ordered Hf₀.₅Ti₀.₅GeO₄ in #71, neutral oxygen vacancy (next to 1 Ge, 1 Hf and 1 Ti), 36-site supercell, all Δμ = 0 relative to the elemental phases by SevenNet-l3i5 (machine-learned potential) => ΔEf 4.75 eV
2H-PbI2 in P-3m1, neutral Cu interstitial, under -3% of biaxial strain in the (0001) plane, 27-atom cell, Pb-rich by rev-vdW-DF2 (remark: doubtful) => ΔEf 1.73 eV
Al2 In1 Sb3 in #1, neutral aluminum-on-indium antisite defect (site 2 of 2), 24-site supercell, all Δμ = 0 relative to the elemental phases by PET-OMAD-S (machine-learned potential) => ΔEf -0.08 eV
ordered MoS₀.₂₅Se₀.₂₅Te₁.₅, neutral molybdenum vacancy (next to 2 Mo, 1 S and 5 Te) in a sheet, 24-site supercell, all Δμ = 0 relative to the elemental phases by DFT (r2SCAN) (remark: doubtful: it includes the strain energy of another functional's geometry) => ΔEf 1.96 eV
rock-salt ScP, neutral scandium vacancy, 32-atom cell, Sc-rich growth conditions by DFT (r2SCAN) (remark: doubtful: it includes the strain energy of another functional's geometry) => ΔEf 6.75 eV
kesterite Cu₂ZnSnS₄, neutral zinc-on-tin antisite defect, 32-site supercell, all Δμ = 0 relative to the elemental phases by MACE-MPA-0 (machine-learned potential) => ΔEf -0.14 eV
InGa2AlSb4 in Pmm2, neutral In-on-Ga antisite (site 2 of 2), 32-atom cell, from the pure elements by DFT (LDA) (remark: doubtful: it includes the strain energy of another functional's geometry) => ΔEf 0.03 eV
CuPt-ordered InGaP2 in R3m, neutral P vacancy (next to 1 Ga and 3 In), 28-atom cell, from the pure elements by SevenNet-l3i5 (machine-learned potential) => ΔEf 1.48 eV
ordered In₀.₅Ga₀.₅S in #164, neutral sulfur-on-gallium antisite defect, referenced to the elemental phases, 32 atoms per supercell, biaxial ε∥ = +0.75% in (0001) by PET-OMAD-S+D3(BJ) (machine-learned potential) => ΔEf 1.81 eV
Ga1 In2 P3 in #156, neutral phosphorus vacancy (next to 1 Ga and 3 In), 24-atom supercell under +0.5% (0001) biaxial strain ({111} of the parent cubic lattice), pure-element chemical potentials by MACE-MPA-0 (machine-learned potential) => ΔEf 1.66 eV
Ga2AlP3 in P3m1, neutral P-on-Al antisite (site 2 of 2), 36-atom cell, from the pure elements by rSCAN (remark: doubtful: it includes the strain energy of another functional's geometry) => ΔEf 3.50 eV
Hf2ZrTiSi8 in Pm, neutral Zr-on-Hf antisite (site 2 of 2), 24-atom cell, from the pure elements by DFT (PBEsol) (remark: doubtful: it includes the strain energy of another functional's geometry) => ΔEf -0.08 eV
ordered Mg₀.₇₅Zn₀.₂₅O in #221, neutral magnesium vacancy, 32-site supercell, all Δμ = 0 relative to the elemental phases by RPBE (remark: doubtful: it includes the strain energy of another functional's geometry) => ΔEf 7.38 eV
Ca1 Co4 Si4 Zr1 in #12, neutral silicon vacancy (site 1 of 2), 30-site supercell, all Δμ = 0 relative to the elemental phases by DFT (PBE) (remark: doubtful: it includes the strain energy of another functional's geometry) => ΔEf 3.38 eV
Ag3 Cu5 O4 in #8, neutral oxygen vacancy (next to 2 Cu), 24-site supercell, all Δμ = 0 relative to the elemental phases by DFT (r2SCAN) (remark: doubtful: it includes the strain energy of another functional's geometry) => ΔEf 1.65 eV
Co2 Ni1 S4 in #141, neutral cobalt-on-nickel antisite defect, 28-site supercell, all Δμ = 0 relative to the elemental phases by MS2 (remark: doubtful: it includes the strain energy of another functional's geometry) => ΔEf 0.29 eV
Mo3ReS7Te in P3m1, neutral S vacancy (site 6 of 7), 36-atom cell, from the pure elements by r²SCAN+D3(BJ) => ΔEf 3.30 eV
L11 NiCu in R-3m, neutral Cu vacancy, 32-atom cell, Cu-rich by DFT (PBEsol) => ΔEf 1.49 eV
C6 Li1 in #191, neutral carbon vacancy, -3% biaxial (0001) strain, 42-atom supercell, C-rich conditions by PET-MAD-S 1.6 (machine-learned potential) => ΔEf 4.69 eV
ordered TaAs₁.₅P₀.₅ in #8, neutral tantalum vacancy (next to 5 As, 3 P and 1 Ta), 36-site supercell, all Δμ = 0 relative to the elemental phases by PET-MAD-S 1.6 (machine-learned potential) => ΔEf 3.89 eV
HfTiO4 in Pmc21, neutral O vacancy (next to 2 Ti), 24-atom cell, from the pure elements by DFT (PBE) (remark: doubtful: it includes the strain energy of another functional's geometry) => ΔEf 5.75 eV
Na1 Sb1 Sn1 in #186, neutral tin vacancy, 24-site supercell, all Δμ = 0 relative to the elemental phases by DFT (PBEsol) (remark: doubtful) => ΔEf 1.13 eV
ordered Ga₀.₅Al₀.₅N in #156, neutral aluminum vacancy (site 2 of 3), 48-site supercell, all Δμ = 0 relative to the elemental phases by DFT (PBE) (remark: doubtful) => ΔEf 8.96 eV
Sc3Al2N5 in R-3m, neutral Al-on-Sc antisite (site 2 of 2), 40-atom cell, from the pure elements by DFT (PBE) => ΔEf 1.84 eV